Computed values

NbMo3S8 in Imm2, +2.4% biaxial strain in the (010) plane, other dimensions held | PBE+D3(BJ) | E$_{strained}$ − E$_{unstrained}$: 16.32 meV atom⁻¹ | average in-plane stress (tensile positive): 5.913 GPa